At the HSE06 level, polar orthorhombic (Pca21) HfO2 with S on 3.12% of the anion sites (zero stress, Hf32O62S2 supercell, single domain, axis 1 ∥ long axis, axis 3 ∥ P (fluorite reference)) (remark: not checked against measurements) shows a piezoelectric strain constant d33 of -2.4 pm/V, a piezoelectric strain constant d31 of -3.1 pm/V, a piezoelectric strain constant d32 of -1.8 pm/V, a piezoelectric strain constant d15 of -3.0 pm/V, a piezoelectric strain constant d24 of 6.7 pm/V and a film piezoelectric modulus d33,f under substrate clamping, along c of -3.84 pm/V.
According to r2SCAN+rVV10, Hf0.75Zr0.25O2:Ga (Pca2₁, 12.5% cation-site substitution, 3.12% of O sites vacant for charge balance) (stress-free, one Hf21Zr7Ga4O62 SQS, monodomain, 1 = long axis, 3 = polarization direction with fluorite as the nonpolar reference) (remark: not checked against measurements) has a piezoelectric strain constant d33 of -2.0 pm/V, a piezoelectric strain constant d31 of -3.0 pm/V, a piezoelectric strain constant d32 of -2.2 pm/V, a piezoelectric strain constant d15 of -2.6 pm/V, a piezoelectric strain constant d24 of 8.4 pm/V and a film piezoelectric modulus d33,f under substrate clamping, along c of -3.48 pm/V.
According to r2SCAN, carbon-doped polar orthorhombic ZrO2 (space group Pca2_1), C on 3.12% of anion sites, compensating V_O on 3.12% of O sites (zero stress, Zr32C2O60 supercell, single domain, axis 1 ∥ long axis, axis 3 ∥ P (fluorite reference)) (remark: not checked against measurements) has a piezoelectric strain constant d33 of -0.4 pm/V, a piezoelectric strain constant d31 of -1.6 pm/V, a piezoelectric strain constant d32 of -2.6 pm/V, a piezoelectric strain constant d15 of -1.1 pm/V, a piezoelectric strain constant d24 of 12.7 pm/V and a film piezoelectric modulus d33,f under substrate clamping, along c of -1.71 pm/V.
According to HSE06, polar orthorhombic (Pca21) Hf0.5Zr0.5O2 with Ca on 6.25% of the cation sites and Ta on 12.5% of the cation sites (stress-free, one Hf13Zr13Ta4Ca2O64 SQS, monodomain, 1 = long axis, 3 = polarization direction with fluorite as the nonpolar reference) (remark: not checked against measurements) has a piezoelectric strain constant d33 of -2.3 pm/V, a piezoelectric strain constant d31 of -6.1 pm/V, a piezoelectric strain constant d32 of -1.7 pm/V, a piezoelectric strain constant d15 of -3.8 pm/V, a piezoelectric strain constant d24 of 8.2 pm/V and a film piezoelectric modulus d33,f under substrate clamping, along c of -4.32 pm/V.
At the HSE06 level, polar orthorhombic (Pca21) HfO2 with S on 1.56% of the anion sites (zero stress, Hf32O63S supercell, single domain, axis 1 ∥ long axis, axis 3 ∥ P (fluorite reference)) (remark: not checked against measurements) shows a piezoelectric strain constant d33 of -2.1 pm/V, a piezoelectric strain constant d31 of -3.7 pm/V, a piezoelectric strain constant d32 of -1.6 pm/V, a piezoelectric strain constant d15 of -3.4 pm/V, a piezoelectric strain constant d24 of 5.9 pm/V and a film piezoelectric modulus d33,f under substrate clamping, along c of -3.61 pm/V.
According to LDA, polar orthorhombic (space group No. 29) ZrO2 with Mg on 3.12% of cation sites, compensating V_O on 1.56% and uncompensated V_O on 3.12% of O sites (stress-free, one Zr31MgO61 SQS, monodomain, 1 = long axis, 3 = polarization direction with fluorite as the nonpolar reference) (remark: not checked against measurements; functionals disagree widely) has a piezoelectric strain constant d33 of -4.8 pm/V and a film piezoelectric modulus d33,f under substrate clamping, along c of -5.04 pm/V.
According to r2SCAN+rVV10, polar orthorhombic (Pca21) HfO2 with Y on 12.5% of the cation sites and Mo on 6.25% of the cation sites (stress-free, one Hf26Y4Mo2O64 SQS, monodomain, 1 = long axis, 3 = polarization direction with fluorite as the nonpolar reference) (remark: not checked against measurements) has a piezoelectric strain constant d33 of -2.7 pm/V, a piezoelectric strain constant d31 of -5.0 pm/V, a piezoelectric strain constant d32 of -1.9 pm/V, a piezoelectric strain constant d15 of -3.9 pm/V, a piezoelectric strain constant d24 of 7.4 pm/V and a film piezoelectric modulus d33,f under substrate clamping, along c of -4.64 pm/V.
According to r2SCAN+rVV10, polar orthorhombic (Pca21) Hf0.5Zr0.5O2 with Si on 6.25% of the cation sites and Ce on 6.25% of the cation sites (stress-free, one Hf14Zr14Si2Ce2O64 SQS, monodomain, 1 = long axis, 3 = polarization direction with fluorite as the nonpolar reference) (remark: not checked against measurements) has a piezoelectric strain constant d33 of -4.5 pm/V, a piezoelectric strain constant d31 of -2.4 pm/V, a piezoelectric strain constant d32 of -4.1 pm/V, a piezoelectric strain constant d15 of -3.7 pm/V, a piezoelectric strain constant d24 of 10.9 pm/V and a film piezoelectric modulus d33,f under substrate clamping, along c of -6.55 pm/V.
According to r2SCAN, polar orthorhombic (Pca21) Hf0.5Zr0.5O2 with Y on 3.12% of the cation sites and P on 3.12% of the cation sites (stress-free, one Hf15Zr15YPO64 SQS, monodomain, 1 = long axis, 3 = polarization direction with fluorite as the nonpolar reference) (remark: not checked against measurements) has a piezoelectric strain constant d33 of -1.3 pm/V, a piezoelectric strain constant d31 of -4.6 pm/V, a piezoelectric strain constant d32 of -2.4 pm/V, a piezoelectric strain constant d15 of -3.3 pm/V, a piezoelectric strain constant d24 of 7.8 pm/V and a film piezoelectric modulus d33,f under substrate clamping, along c of -3.44 pm/V.
According to r2SCAN, polar orthorhombic (Pca21) Hf0.5Zr0.5O2 with Ge on 3.12% of the cation sites and Ce on 3.12% of the cation sites (stress-free, one quasi-random Hf15Zr15GeCeO64 cell, single domain, axis 1 the long one and 3 along the polarization as counted from fluorite) (remark: not checked against measurements) has a piezoelectric strain constant d33 of -1.9 pm/V, a piezoelectric strain constant d31 of -4.8 pm/V, a piezoelectric strain constant d32 of -2.1 pm/V, a piezoelectric strain constant d15 of -4.3 pm/V, a piezoelectric strain constant d24 of 8.6 pm/V and a film piezoelectric modulus d33,f under substrate clamping, along c of -3.83 pm/V.
According to r2SCAN+rVV10, polar orthorhombic (Pca21) Hf0.25Zr0.75O2 with La on 6.25% of the cation sites and compensating vacancies on 1.56% of the O sites (stress-free, one quasi-random Zr23Hf7La2O63 cell, single domain, axis 1 the long one and 3 along the polarization as counted from fluorite) (remark: not checked against measurements) has a piezoelectric strain constant d33 of -2.8 pm/V, a piezoelectric strain constant d31 of -2.5 pm/V, a piezoelectric strain constant d32 of -3.4 pm/V, a piezoelectric strain constant d15 of -3.9 pm/V, a piezoelectric strain constant d24 of 7.5 pm/V and a film piezoelectric modulus d33,f under substrate clamping, along c of -4.69 pm/V.
At the PBEsol level, lithium- and zirconium-codoped wurtzite GaN, with 8.33% and 16.7% of cation sites occupied, respectively (single-domain, fully relaxed Ga36Zr8Li4N48 supercell, one special quasi-random structure) (remark: the same calculation in r2SCAN+rVV10 missed its lab check) shows a piezoelectric strain constant d33 of 11.1 pm/V, a piezoelectric strain constant d31 of -4.0 pm/V, a piezoelectric strain constant d15 of -4.3 pm/V and a film piezoelectric modulus d33,f under substrate clamping, along c of 7.65 pm/V.
According to PBEsol, beryllium- and germanium-codoped wurtzite GaN, with 12.5% and 12.5% of cation sites occupied, respectively (single-domain, fully relaxed Ga36Be6Ge6N48 supercell, one special quasi-random structure) (remark: the same calculation in r2SCAN+rVV10 missed its lab check) has a piezoelectric strain constant d33 of 2.2 pm/V, a piezoelectric strain constant d31 of -1.2 pm/V, a piezoelectric strain constant d15 of -2.6 pm/V and a film piezoelectric modulus d33,f under substrate clamping, along c of 1.66 pm/V.
At the LDA level, polar o-Hf0.25Zr0.75O2 with 6.25% of the cations replaced by Si (stress-free, one Zr23Hf7Si2O64 SQS, monodomain, 1 = long axis, 3 = polarization direction with fluorite as the nonpolar reference) (remark: not checked against measurements; a more distorted form of the stress-free polar phase is lower; uncertain, as one strain is very soft) shows a piezoelectric strain constant d33 of -3.7 pm/V, a piezoelectric strain constant d31 of -2.2 pm/V, a piezoelectric strain constant d32 of -2.8 pm/V, a piezoelectric strain constant d15 of -5.8 pm/V and a piezoelectric strain constant d24 of 17.2 pm/V.
At the r2SCAN level, polar orthorhombic (Pca21) HfO2 with Y on 6.25% of the cation sites and P on 6.25% of the cation sites (stress-free, one quasi-random Hf28Y2P2O64 cell, single domain, axis 1 the long one and 3 along the polarization as counted from fluorite) (remark: not checked against measurements) shows a piezoelectric strain constant d33 of -2.7 pm/V, a piezoelectric strain constant d31 of -2.6 pm/V, a piezoelectric strain constant d32 of -2.9 pm/V, a piezoelectric strain constant d15 of -0.8 pm/V, a piezoelectric strain constant d24 of 4.2 pm/V and a film piezoelectric modulus d33,f under substrate clamping, along c of -4.51 pm/V.
At the PBEsol level, Hf0.5Zr0.5O2:Ho (Pca2₁, 18.8% cation-site substitution, 4.69% of O sites vacant for charge balance) (stress-free, one Hf13Zr13Ho6O61 SQS, monodomain, 1 = long axis, 3 = polarization direction with fluorite as the nonpolar reference) (remark: not checked against measurements; the polar phase is strongly distorted; a more distorted form of the stress-free polar phase is lower; functionals disagree widely) shows a piezoelectric strain constant d33 of -0.5 pm/V and a film piezoelectric modulus d33,f under substrate clamping, along c of -0.32 pm/V.
According to PBEsol, wurtzite Zn0.67Mg0.33O with 8.33% of the anions replaced by S (single-domain, fully relaxed Zn32Mg16O44S4 supercell, one special quasi-random structure) (remark: the same calculation in r2SCAN+rVV10 missed its lab check) has a piezoelectric strain constant d33 of 13.8 pm/V, a piezoelectric strain constant d31 of -6.5 pm/V, a piezoelectric strain constant d15 of -11.5 pm/V and a film piezoelectric modulus d33,f under substrate clamping, along c of 7.16 pm/V.
According to r2SCAN+rVV10, polar o-Hf0.75Zr0.25O2 with 6.25% of the cations replaced by Si (stress-free, one Hf23Zr7Si2O64 SQS, monodomain, 1 = long axis, 3 = polarization direction with fluorite as the nonpolar reference) (remark: not checked against measurements; uncertain, as one strain is very soft) has a piezoelectric strain constant d33 of -3.8 pm/V, a piezoelectric strain constant d31 of -7.1 pm/V, a piezoelectric strain constant d32 of -0.6 pm/V, a piezoelectric strain constant d15 of -12.5 pm/V and a piezoelectric strain constant d24 of 9.0 pm/V.
At the r2SCAN+rVV10 level, scandium-doped wurtzite ZnO (12.5% of the cation sites) with 6.25% compensating cation vacancies (single-domain, fully relaxed Zn39Sc6O48 supercell, one special quasi-random structure) (remark: this method missed its lab check) shows a piezoelectric strain constant d33 of 24.2 pm/V, a piezoelectric strain constant d31 of -9.5 pm/V, a piezoelectric strain constant d15 of -10.6 pm/V and a film piezoelectric modulus d33,f under substrate clamping, along c of 11.79 pm/V.